| formula | system | theory | remark | result |
|---|---|---|---|---|
| amorphous HfO2 with 6.7 F atoms/nm² | Si atom (bonded to 3 H and Si; one of 2 alike) of intact adsorbed Si2H6, surface coverage 0.84 nm⁻² | HSE06 ΔSCF on r2SCAN+rVV10 geometries | not checked against measurements; one small patch, and a learned potential made the glass; the surface is metastable, as it has a lower form | Si 2p3/2 core-level shift (CLS) from the line of Si with bonds to 3 H and to Si in gas-phase Si2H6 0.14 eV |
| β-Si3N4(0001) (6.0 NH2/nm², 6.0 NH/nm²) | Si atom (in Cl4H3N2Si2; bonded to N, Cl and Si, and to N of the surface) of the adsorbed product of the step N-Si(SiCl3)Cl2* + N2H4 → N-Si(SiCl3)Cl(NHNH2)* + HCl (earlier: Si2Cl6 binds at N-H and loses Cl as HCl; SiCl3 = trichlorosilyl), surface coverage 0.67 nm⁻² | r2SCAN ΔSCF on r2SCAN+rVV10 geometries | not checked against measurements; the product may have lower forms | Si 2p3/2 core-level shift (CLS) from the line of Si with bonds to 3 Cl and to Si in gas-phase Si2Cl6 -3.19 eV; ΔBE_initial-state(Si 2p3/2) vs. Si bonded to 3 Cl and Si in Si2Cl6(g) -2.34 eV; core-hole screening contribution to the Si 2p3/2 binding energy shift with respect to Si bound to 3 Cl and another Si in gaseous Si2Cl6 -0.85 eV |
| α-cristobalite SiO2(101) with 4.9 single silanols per nm² | Si atom (in C3H9O5Si; bonded to 3 O, and to O of the surface) of the adsorbed product of the step O-SiMe(OMe)2* + O3 → O-Si(OMe)2(OOOMe)* (earlier: SiMe(OMe)3 binds at O-H and loses OMe as MeOH), coverage 0.61 per nm² | HSE06 ΔSCF on r2SCAN+rVV10 geometries | not checked against measurements; the product may have lower forms | core-level Si 2p3/2 binding-energy shift (relative to Si bonded to 3 O and C in gaseous SiMe(OMe)3) 1.32 eV |
| Mo(110)-(2×1) with 0.5 ML of O in threefold hollow sites | Si atom (in SiH3; bonded to 3 H, and to O of the surface) of the adsorbed product of the step SiH3(NiPr2) → SiH3* + NiPr2*, surface coverage 0.89 nm⁻² | RPBE ΔSCF on r2SCAN+rVV10 geometries | not checked against measurements; the product may have lower forms | ΔBE(Si 2p3/2) vs. Si bonded to 3 H and N in SiH3(NiPr2)(g) (adsorbate-free surface work function added) -0.07 eV |